First-principles data

AgTiO(AsO4) (space group Pna21) | r²SCAN | calculated Kane energy at the minimum direct band gap: 0.02 eV
K4TaSe4F (space group P-43m) | r²SCAN | calculated Kane energy at the minimum direct band gap: 1.27 eV
Na4SrAs2 (space group R-3m) | r2SCAN+rVV10 | calculated Kane energy at the minimum direct band gap: 3.35 eV | calculated offset of the absorption edge above E_g: 0.10 eV
Sr8Al12O21Te2 (space group P1) | r²SCAN | calculated Kane energy at the minimum direct band gap: 0.18 eV
Cs3BN2 (space group C2/c) | r2SCAN+rVV10 | calculated Kane energy at the minimum direct band gap: 0.00 eV
NaCaTaS4 (space group Pnma) | r2SCAN+rVV10 | calculated Kane energy at the minimum direct band gap: 0.31 eV
Ga4Se3S (space group P3m1) | r²SCAN | calculated Kane energy at the minimum direct band gap: 2.75 eV | calculated offset of the absorption edge above E_g: 0.64 eV
Hg4BrF (space group I4mm) | r2SCAN+rVV10 | calculated Kane energy at the minimum direct band gap: 0.38 eV
PbCl2-type ThS2 (space group Pnma) | r2SCAN+rVV10 | calculated Kane energy at the minimum direct band gap: 0.00 eV
Sc2O2S (space group P6_3/mmc), gap: HSE06, wavelength: 589, thickness: 500 | r²SCAN | calculated Kane energy at the minimum direct band gap: 0.00 eV
Na16PdO7 (space group Fm-3m), gap: G0W0, wavelength: 589, thickness: 500 | r²SCAN | calculated Kane energy at the minimum direct band gap: 1.55 eV
SrAl2Te4 (space group I422) | r2SCAN+rVV10 | calculated Kane energy at the minimum direct band gap: 0.00 eV
NaCuS (space group Pnma) | r2SCAN+rVV10 | calculated Kane energy at the minimum direct band gap: 0.00 eV
Ca3Zn2As2H4 (space group I4/mmm) | r²SCAN | calculated Kane energy at the minimum direct band gap: 0.00 eV | calculated offset of the absorption edge above E_g: 1.04 eV
InGaSe2 (space group R3m) | r²SCAN | calculated Kane energy at the minimum direct band gap: 2.19 eV
hexagonal Li3Sb | r²SCAN | calculated Kane energy at the minimum direct band gap: 1.77 eV | calculated offset of the absorption edge above E_g: 1.47 eV